| Compound | Case | Functional | Remark | Energy relative to the wurtzite phase [meV per formula unit] |
|---|---|---|---|---|
| Sr/Ti co-doped zinc-blende AlN (8.33% Sr and 8.33% Ti, as fractions of cation sites) | fully relaxed Al40Sr4Ti4N48 supercell, one special quasi-random structure | r2SCAN | not checked against measurements | 47.0 |
| rock-salt Al0.67Sc0.33N co-doped with 2.08 at.% Mg and 2.08 at.% Si (cation basis) | fully relaxed Al30Sc16SiMgN48 supercell, one special quasi-random structure | LDA | the same calculation in r2SCAN+rVV10 missed its lab check | 9.1 |
| Zn/Hf co-doped zinc-blende Al0.75Sc0.25N (4.17% Zn and 4.17% Hf, as fractions of cation sites) | fully relaxed Al32Sc12Hf2Zn2N48 supercell, one special quasi-random structure | PBEsol | not checked against measurements | 100.3 |
| flat-constrained layered hexagonal Al0.75Sc0.25N with 2.08% P substitution on the anion sublattice | fully relaxed Al36Sc12PN47 supercell, one special quasi-random structure | r2SCAN | not checked against measurements | 162.5 |
| sphalerite-structure ZnO:Mn (33.3 at.% of cations) | fully relaxed Zn32Mn16O48 supercell, one special quasi-random structure | LDA | not checked against measurements; an electronic state is unsure; a structure has almost no gap, so the k-mesh may be too coarse | 8.8 |
| rock salt AlN with Nd on 4.17% of the cation sites | stress-free, one quasi-random Al46Nd2N48 cell | r2SCAN+rVV10 | this method missed its lab check | 401.6 |
| Sb-substituted GaN in the layered hexagonal phase, kept flat, with Sb at 16.7% cation-site occupancy | fully relaxed Ga40Sb8N48 supercell, one special quasi-random structure | PBEsol | not checked against measurements | 370.7 |